r2SCAN meta-GGA run on MgSc2Ga2O7 (space group P63mc), (20-21) surface finished: surface energy = 1.34 J/m²